DFT results

## Gd$_{3}$NbO$_{7}$ in Cmcm, no. 63
DFT (r2SCAN) results
occupation n_2p per O atom: 4.9
centre of gravity of the occupied O 2p states with respect to the top of the valence band: -2.18 eV

## Sr$_{2}$Pd$_{5}$As$_{2}$ in P4/mmm, no. 123
DFT (r2SCAN) results
occupation n_4d per Pd atom: 9.4
occupied Pd 4d band centre relative to E$_{F}$: -2.88 eV
occupation n_4s per As atom: 1.6
occupied As 4s band centre relative to E$_{F}$: -11.62 eV
occupation n_4p per As atom: 3.8
occupied As 4p band centre relative to E$_{F}$: -3.72 eV

## Sr$_{5}$Ge$_{2}$Bi$_{2}$ in Cmce, no. 64
r2SCAN+rVV10 results
occupation n_4s per Ge atom: 1.7
occupied Ge 4s band centre relative to E$_{F}$: -7.81 eV
occupation n_4p per Ge atom: 3.6
occupied Ge 4p band centre relative to E$_{F}$: -1.63 eV
occupation n_6s per Bi atom: 1.8
occupied Bi 6s band centre relative to E$_{F}$: -9.91 eV

## Ru$_{2}$SnP in Pmmn, no. 59
DFT (r2SCAN) results
occupation n_3p per P atom: 3.2
occupied P 3p band centre relative to E$_{F}$: -5.38 eV

## SrGd$_{2}$PdO$_{5}$ in P4/mbm, no. 127
DFT (r2SCAN) results
occupation n_5d per Gd atom: 1.3
centre of gravity of the occupied Gd 5d states with respect to the top of the valence band: -3.11 eV
occupation n_4f per Gd atom: 7.1
centre of gravity of the occupied Gd 4f states with respect to the top of the valence band: -2.95 eV
occupation n_4d per Pd atom: 8.5
centre of gravity of the occupied Pd 4d states with respect to the top of the valence band: -2.43 eV

## Ba$_{2}$Au$_{2}$BiSb in P$\bar{6}$m2, no. 187
r2SCAN+rVV10 results
occupation n_5p per Ba atom: 6.0
occupied Ba 5p band centre relative to E$_{F}$: -14.19 eV
occupation n_5d per Au atom: 9.8
occupied Au 5d band centre relative to E$_{F}$: -4.91 eV
occupation n_6s per Bi atom: 1.8
occupied Bi 6s band centre relative to E$_{F}$: -11.32 eV

## C$_{5}$H$_{6}$BrClN$_{4}$ in C2/c, no. 15
r2SCAN+rVV10 results
occupation n_2p per C atom: 2.4
centre of gravity of the occupied C 2p states with respect to the top of the valence band: -5.92 eV
occupation n_1s per H atom: 0.6
centre of gravity of the occupied H 1s states with respect to the top of the valence band: -6.31 eV
occupation n_2p per N atom: 3.8
centre of gravity of the occupied N 2p states with respect to the top of the valence band: -4.68 eV

## ordered Ba$_{1.5}$Sr$_{0.5}$Ag in C2/m, no. 12
DFT (r2SCAN) results
occupation n_5p per Ba atom: 6.0
occupied Ba 5p band centre relative to E$_{F}$: -14.69 eV
occupation n_4d per Ag atom: 9.9
occupied Ag 4d band centre relative to E$_{F}$: -5.07 eV

## TaSnSb in Fddd, no. 70
DFT (r2SCAN) results
occupation n_5d per Ta atom: 4.2
occupied Ta 5d band centre relative to E$_{F}$: -2.76 eV
occupation n_5s per Sn atom: 1.4
occupied Sn 5s band centre relative to E$_{F}$: -7.75 eV
occupation n_5p per Sn atom: 2.6
occupied Sn 5p band centre relative to E$_{F}$: -3.52 eV

## CuHPO4 in R-3
r2SCAN+U results
occupation n_2p per O atom: 5.1
centre of gravity of the occupied O 2p states with respect to the top of the valence band: -3.16 eV

## C$_{7}$H$_{5}$NO$_{5}$Sr in P$\bar{1}$, no. 2
r2SCAN+rVV10 results
occupation n_2p per C atom: 2.5
centre of gravity of the occupied C 2p states with respect to the top of the valence band: -4.89 eV
occupation n_2p per O atom: 4.8
centre of gravity of the occupied O 2p states with respect to the top of the valence band: -2.67 eV
occupation n_2p per N atom: 3.6
centre of gravity of the occupied N 2p states with respect to the top of the valence band: -3.46 eV

## C4H8N2O3 in P21
r2SCAN+rVV10 results
occupation n_2p per N atom: 4.1
centre of gravity of the occupied N 2p states with respect to the top of the valence band: -6.09 eV

## Rb$_{2}$ScGaI$_{6}$ in R$\bar{3}$, no. 148
r2SCAN+rVV10 results
occupation n_4p per Rb atom: 6.0
centre of gravity of the occupied Rb 4p states with respect to the top of the valence band: -10.58 eV
occupation n_3d per Sc atom: 1.6
occupation n_4s per Ga atom: 1.9
centre of gravity of the occupied Ga 4s states with respect to the top of the valence band: -3.29 eV
occupation n_4p per Ga atom: 1.2

## Sr$_{2}$ZnSbS$_{5}$ in Cmc2$_{1}$, no. 36
DFT (r2SCAN) results
occupation n_3d per Zn atom: 10
occupied Zn 3d band centre relative to E$_{F}$: -6.53 eV
occupation n_5s per Sb atom: 1.7
occupied Sb 5s band centre relative to E$_{F}$: -9.21 eV
occupation n_5p per Sb atom: 2.4
occupation n_3p per S atom: 5.0

## GdPtAs in P6$_{3}$/mmc, no. 194
DFT (r2SCAN) results
occupation n_4s per As atom: 1.5
occupied As 4s band centre relative to E$_{F}$: -11.90 eV
occupation n_4p per As atom: 3.8
occupied As 4p band centre relative to E$_{F}$: -3.84 eV

## In$_{4}$Sn$_{3}$O$_{12}$ in P1, no. 1
DFT (r2SCAN) results
occupation n_5s per In atom: 0.6
centre of gravity of the occupied In 5s states with respect to the top of the valence band: -4.63 eV
occupation n_5p per In atom: 0.7
centre of gravity of the occupied In 5p states with respect to the top of the valence band: -2.86 eV
occupation n_5s per Sn atom: 0.7
centre of gravity of the occupied Sn 5s states with respect to the top of the valence band: -6.19 eV

## Cs$_{2}$YPaSe$_{4}$ in P2/m, no. 10
r2SCAN+rVV10 results
occupation n_5p per Cs atom: 6.0
occupied Cs 5p band centre relative to E$_{F}$: -10.45 eV
occupation n_4d per Y atom: 1.8
occupation n_6d per Pa atom: 2.4
occupation n_5f per Pa atom: 1.9
occupied Pa 5f band centre relative to E$_{F}$: -0.88 eV

## RbPdIO$_{6}$ in P312, no. 149
DFT (r2SCAN) results
occupation n_2p per O atom: 4.9
centre of gravity of the occupied O 2p states with respect to the top of the valence band: -2.69 eV

## MgTi2Ir2CuAl2 in P-4m2
DFT (r2SCAN) results
occupation n_3p per Al atom: 2.8
occupied Al 3p band centre relative to E$_{F}$: -3.41 eV

## Na$_{2}$Fe(SO$_{4}$)F$_{3}$ in P2$_{1}$/m, no. 11
r2SCAN+U results
occupation n_3d per Fe atom: 5.5
centre of gravity of the occupied Fe 3d states with respect to the top of the valence band: -5.93 eV
occupation n_3p per S atom: 1.2
centre of gravity of the occupied S 3p states with respect to the top of the valence band: -5.90 eV
occupation n_2p per O atom: 4.9
centre of gravity of the occupied O 2p states with respect to the top of the valence band: -2.67 eV

## C$_{2}$H$_{18}$MnN$_{2}$O$_{12}$S$_{2}$ in P$\bar{1}$, no. 2
r2SCAN+U+rVV10 results
occupation n_2p per C atom: 2.9
centre of gravity of the occupied C 2p states with respect to the top of the valence band: -6.02 eV
occupation n_3p per S atom: 1.2
centre of gravity of the occupied S 3p states with respect to the top of the valence band: -6.95 eV
occupation n_2p per O atom: 5.0
centre of gravity of the occupied O 2p states with respect to the top of the valence band: -4.12 eV

## HfCuGa in P63mc
DFT (r2SCAN) results
occupation n_4p per Ga atom: 2.8
occupied Ga 4p band centre relative to E$_{F}$: -2.78 eV

## manganese(II) hexacyanoosmate(II) in P$\bar{3}$1m, no. 162
DFT (r2SCAN) results
occupation n_3d per Mn atom: 5.2
centre of gravity of the occupied Mn 3d states with respect to the top of the valence band: -2.08 eV
occupation n_5d per Os atom: 6.7
centre of gravity of the occupied Os 5d states with respect to the top of the valence band: -3.25 eV
occupation n_2p per C atom: 2.4
centre of gravity of the occupied C 2p states with respect to the top of the valence band: -4.57 eV

## K$_{2}$ZnSnF$_{6}$ in R$\bar{3}$, no. 148
DFT (r2SCAN) results
occupation n_5p per Sn atom: 0.7
centre of gravity of the occupied Sn 5p states with respect to the top of the valence band: -5.09 eV
occupation n_2p per F atom: 5.7
centre of gravity of the occupied F 2p states with respect to the top of the valence band: -4.27 eV